We ran rev-vdW-DF2//r²SCAN+rVV10 on the reaction In-O-H* + AlMe3 → In-O-AlMe2* + CH4 (next cycle's ligand exchange; following O-H* + InMe3 → O-InMe2* + CH4 and then O-InMe2* + H2O → O-InMe(OH)* + CH4 and then O-InMe(OH)* + H2O → O-In(OH)2* + CH4; the grafted In is bonded to one O and one OH of the surface) on α-cristobalite SiO2(101) at a hydroxyl coverage of 4.9 nm⁻² (one OH per silanol Si) (calculated in a cell of 1.63 square nanometers) (remark: r2SCAN+rVV10 missed its lab check on barriers; the barrier counts from a state in which a bond has already changed; the starting surface has a lower form) and found that its transition state energy ETS referenced to the non-interacting reactants is -1.08 eV and its reverse energy barrier starting from an intermediate is 1.40 eV.
When a pair made of Hf-site W and Hf-site Zr (WHf–ZrHf) in monoclinic hafnia (charge +1, spin 1/2, about C1 symmetry, nucleus: Zr with 7 O at 2.04 to 2.29 Å, part of the defect, 3.45 Å from the atom with the most spin) is calculated with r²SCAN on HSE06 geometries, the integrated spin magnetization in the atom's Voronoi volume is 0.002 electrons.